Computed values

We ran r²SCAN on orthorhombic LaCo4Ni [Cmmm, No. 65] (remark: doubtful: it includes the strain energy of another functional's geometry) and found that its ΔH_mix relative to LaNi5 (P6/mmm) and LaCo5 (P6/mmm) is -26.00 meV/atom.

We ran MACE-MPA-0 (machine-learned potential) on orthorhombic LaCo3Ni2 [Cmmm, No. 65] (remark: doubtful: the cell and its end members may not have kept one structure) and found that its ΔH_mix relative to LaNi5 (P6/mmm) and LaCo5 (P6/mmm) is 22.60 meV/atom.